Relaxed structures from a DFT study of the etch step (*N)2(*NH)Ge(NH2) + HF(g) → (*N)2(*NH)GeF + NH3(g) (HF replacing NH2; Ge in place of the reacting Si atom) on β-Si3N4(0001) with 6.0 NH2 and 6.0 NH per nm²

They can include metastable forms, forms that only their symmetry keeps from distorting, and reference structures, such as a clean host or a free molecule. Many lattices were held, and may come from another functional. Learned potentials proposed many of the starting structures, and made any amorphous part.

A slab (1 F, 1 Ge, 46 H, 69 N and 44 Si atoms), relaxed in r2SCAN+rVV10 with the first 60 atoms held:
161
Lattice="13.1581 0 0 -6.5791 11.3953 0 0 0 25" pbc="T T F"
H 10.907 0.976 6
H 6.859 1.361 6
H 1.971 1.461 6
H 4.328 4.775 6
H 0.28 5.159 6
H 8.55 5.26 6
H -2.251 8.573 6
H 6.859 8.958 6
H 1.971 9.058 6
H 4.546 1.866 6.36
H -0.657 2.727 6.36
H 9.269 3.005 6.359
H -2.033 5.664 6.36
H 5.922 6.525 6.36
H 2.689 6.803 6.359
H 4.546 9.463 6.36
H -0.657 10.323 6.36
H -3.89 10.602 6.359
N 8.772 0 7.197
Si 10.487 0.212 7.197
Si 7.731 1.379 7.197
Si 1.52 2.207 7.197
N -0.203 2.392 7.197
N 4.609 2.426 7.197
N 8.752 2.779 7.197
N 2.193 3.798 7.197
Si 3.908 4.011 7.197
Si 1.152 5.177 7.197
Si 8.099 6.006 7.197
N -1.97 6.225 7.197
N 6.376 6.191 7.197
N 2.173 6.577 7.197
N -4.386 7.597 7.197
Si -2.672 7.809 7.197
Si 7.731 8.975 7.197
Si 1.52 9.804 7.197
N -0.203 9.989 7.197
N 4.609 10.023 7.197
N -4.406 10.375 7.197
N 4.386 0 8.649
N 10.985 1.02 8.649
N 1.97 1.372 8.649
N 6.783 1.406 8.649
Si 5.059 1.591 8.649
Si -1.152 2.42 8.649
Si 9.251 3.586 8.649
N -2.193 3.799 8.649
N 4.406 4.818 8.649
N 0.203 5.205 8.649
N 8.549 5.171 8.649
Si -1.52 5.389 8.649
Si 5.427 6.218 8.649
Si 2.672 7.384 8.649
N 4.386 7.597 8.649
N -2.173 8.617 8.649
N 1.97 8.969 8.649
N 6.782 9.003 8.649
Si 5.059 9.188 8.649
Si -1.152 10.017 8.649
Si -3.908 11.183 8.649
N 8.771 0.003 10.12
Si 10.489 0.201 10.1
Si 7.736 1.392 10.106
Si 1.502 2.212 10.086
N -0.222 2.397 10.103
N 4.616 2.415 10.095
N 8.757 2.796 10.095
N 2.193 3.799 10.149
Si 3.918 4.001 10.106
Si 1.16 5.193 10.108
Si 8.085 6.007 10.1
N -1.953 6.215 10.093
N 6.36 6.194 10.092
N 2.182 6.595 10.1
N 8.771 7.594 10.123
Si -2.667 7.798 10.105
Si 7.737 8.978 10.098
Si 1.509 9.809 10.099
N -0.216 9.982 10.093
N 4.618 10.013 10.094
N -4.388 10.369 10.083
N 1.968 1.335 11.495
Si 5.078 1.579 11.549
Si -1.162 9.991 11.549
Si -3.887 11.171 11.53
N 10.983 1.002 11.555
N 6.795 1.418 11.56
Si -1.183 2.408 11.56
Si 9.238 3.612 11.555
N 10.96 3.804 11.64
N 4.415 4.809 11.561
N 0.224 5.216 11.572
N 8.533 5.187 11.554
Si -1.503 5.387 11.554
Si 5.421 6.217 11.555
Si 2.672 7.418 11.555
N 4.392 7.609 11.649
N -2.178 8.597 11.561
N 1.953 8.985 11.555
N 6.801 9.034 11.558
Si 5.08 9.199 11.56
N -2.181 11.384 11.625
N 4.511 2.44 12.913
N 8.737 2.749 12.936
N -2.008 6.246 12.934
N 6.433 6.233 12.931
N 2.18 6.56 12.949
N -0.162 10.007 12.932
N 4.566 10.066 12.942
N -4.406 10.353 12.94
Si 10.457 0.238 13.024
Si 7.722 1.382 13.041
Ge 1.56 2.213 13.025
N -0.234 2.409 12.991
Si 3.937 4.042 13.039
Si 1.143 5.209 13.044
Si 8.129 6.026 13.019
Si -2.67 7.814 13.045
Si 7.732 8.975 13.021
Si 1.531 9.817 13.021
N 8.755 0.005 13.148
N -4.38 7.62 13.16
N 2.231 3.879 13.271
H 9.479 2.719 13.634
H -0.518 3.165 13.617
H -2.428 5.616 13.619
H 2.935 6.525 13.633
H 6.09 6.906 13.618
H 4.15 9.432 13.626
H 4.502 1.848 13.74
H -3.697 10.436 13.665
H -0.641 10.438 13.716
N 10.841 1.131 14.441
N 4.436 4.903 14.444
N 0.132 5.122 14.441
N 8.697 5.215 14.426
N 6.743 8.917 14.431
N 2.087 9.007 14.44
N 6.881 1.535 14.531
N -2.128 8.465 14.539
N 1.949 1.251 14.631
H 11.784 1.42 14.64
H 6.395 2.419 14.632
H 8.404 4.271 14.631
H 5.413 5.132 14.555
H -0.579 5.832 14.558
H 1.776 8.06 14.605
H -1.121 8.556 14.605
H 6.036 9.624 14.571
H 1.312 0.455 14.659
H 3.116 0.732 14.816
H 6.261 0.811 14.876
H -2.539 9.301 14.937
F 4.107 0.196 14.955
H 10.285 0.945 15.263
H 4.012 4.601 15.311
H 0.636 4.963 15.304
H 8.795 5.783 15.256
H 7.208 8.652 15.289
H 2.052 9.566 15.282
H 1.718 1.871 15.405

A slab (1 F, 1 Ge, 46 H, 69 N and 44 Si atoms), relaxed in r2SCAN+rVV10 with the first 60 atoms held:
161
Lattice="13.1581 0 0 -6.5791 11.3953 0 0 0 25" pbc="T T F"
H 10.907 0.976 6
H 6.859 1.361 6
H 1.971 1.461 6
H 4.328 4.775 6
H 0.28 5.159 6
H 8.55 5.26 6
H -2.251 8.573 6
H 6.859 8.958 6
H 1.971 9.058 6
H 4.546 1.866 6.36
H -0.657 2.727 6.36
H 9.269 3.005 6.359
H -2.033 5.664 6.36
H 5.922 6.525 6.36
H 2.689 6.803 6.359
H 4.546 9.463 6.36
H -0.657 10.323 6.36
H -3.89 10.602 6.359
N 8.772 0 7.197
Si 10.487 0.212 7.197
Si 7.731 1.379 7.197
Si 1.52 2.207 7.197
N -0.203 2.392 7.197
N 4.609 2.426 7.197
N 8.752 2.779 7.197
N 2.193 3.798 7.197
Si 3.908 4.011 7.197
Si 1.152 5.177 7.197
Si 8.099 6.006 7.197
N -1.97 6.225 7.197
N 6.376 6.191 7.197
N 2.173 6.577 7.197
N -4.386 7.597 7.197
Si -2.672 7.809 7.197
Si 7.731 8.975 7.197
Si 1.52 9.804 7.197
N -0.203 9.989 7.197
N 4.609 10.023 7.197
N -4.406 10.375 7.197
N 4.386 0 8.649
N 10.985 1.02 8.649
N 1.97 1.372 8.649
N 6.783 1.406 8.649
Si 5.059 1.591 8.649
Si -1.152 2.42 8.649
Si 9.251 3.586 8.649
N -2.193 3.799 8.649
N 4.406 4.818 8.649
N 0.203 5.205 8.649
N 8.549 5.171 8.649
Si -1.52 5.389 8.649
Si 5.427 6.218 8.649
Si 2.672 7.384 8.649
N 4.386 7.597 8.649
N -2.173 8.617 8.649
N 1.97 8.969 8.649
N 6.782 9.003 8.649
Si 5.059 9.188 8.649
Si -1.152 10.017 8.649
Si -3.908 11.183 8.649
N 8.774 0.004 10.111
Si 10.491 0.2 10.098
Si 7.736 1.387 10.104
Si 1.501 2.211 10.088
N -0.223 2.404 10.103
N 4.614 2.415 10.095
N 8.754 2.794 10.095
Si 3.915 4 10.106
Si 1.156 5.193 10.11
Si 8.085 6.005 10.1
N -1.954 6.217 10.1
N 6.361 6.191 10.092
N 2.184 6.589 10.097
N 8.772 7.592 10.125
Si -2.667 7.803 10.107
Si 7.736 8.977 10.098
Si 1.516 9.808 10.096
N -0.21 9.987 10.094
N 4.623 10.014 10.093
N -4.391 10.367 10.082
N 2.19 3.799 10.152
N 10.985 1.005 11.549
N 1.961 1.333 11.5
Si 5.075 1.574 11.547
Si 2.681 7.415 11.547
N 1.997 8.989 11.536
Si -3.89 11.169 11.53
N 6.79 1.4 11.552
Si -1.188 2.415 11.558
Si 9.227 3.6 11.562
N 4.415 4.803 11.561
N 0.217 5.223 11.576
N 8.527 5.179 11.555
Si -1.51 5.393 11.567
Si 5.421 6.21 11.554
N 4.398 7.602 11.646
N -2.183 8.611 11.568
N 6.8 9.027 11.556
Si 5.079 9.195 11.558
Si -1.147 10.005 11.557
N -2.188 11.384 11.613
N 10.949 3.809 11.651
N 4.511 2.433 12.915
N 8.718 2.734 12.942
N 6.422 6.224 12.937
N 2.185 6.557 12.942
N -0.147 9.996 12.931
N 4.579 10.064 12.944
N -4.409 10.344 12.937
Si 10.459 0.232 13.013
Si 7.708 1.351 13.038
Ge 1.549 2.211 13.031
N -0.243 2.418 12.988
Si 3.937 4.036 13.039
Si 1.151 5.207 13.04
Si 8.114 6.018 13.011
N -2.025 6.25 12.963
Si -2.687 7.825 13.031
Si 7.725 8.972 13.02
Si 1.537 9.804 13.003
N -4.394 7.609 13.148
N 2.185 11.387 13.115
N 2.231 3.875 13.266
H 9.474 2.681 13.627
H -0.526 3.171 13.617
H -2.51 5.611 13.6
H 2.939 6.528 13.628
H 6.08 6.902 13.618
H 4.148 9.434 13.623
H 4.498 1.842 13.741
H -0.666 9.622 13.733
H -3.748 10.48 13.697
N 10.828 1.132 14.433
N 4.429 4.896 14.447
N 0.137 5.118 14.436
N 8.693 5.202 14.42
N 6.744 8.913 14.435
N 2.085 8.997 14.429
N 6.858 1.442 14.524
H -0.604 5.803 14.502
N -2.078 8.591 14.458
N 1.894 1.262 14.647
H 11.771 1.42 14.636
H 8.405 4.244 14.573
H 5.407 5.119 14.566
H 1.757 8.055 14.588
H 6.032 9.618 14.568
H 1.234 0.484 14.674
H 6.371 2.316 14.684
H 6.233 0.68 14.765
H 3.069 0.695 14.883
H -2.461 9.434 14.871
F 4.002 0.134 15.048
H -1.715 7.976 15.172
H 10.277 0.923 15.253
H 3.997 4.594 15.31
H 0.633 5.009 15.31
H 8.658 5.747 15.271
H 7.221 8.674 15.294
H 1.996 9.565 15.263
H 1.656 1.9 15.405
